Calculated properties

baddeleyite-type HfO$_{2}$, complex of a La atom occupying a Hf lattice site and a Nb atom occupying a Hf lattice site, spin-1 center in the +2 charge state, symmetry close to C1 by DD-PBE0 on HSE06 geometries → total spin population on the Hf atoms -0.07 electrons, total spin population on the La atoms 0.03 electrons, total spin population on the Nb atoms 0.00 electrons, total spin population on the O atoms 2.04 electrons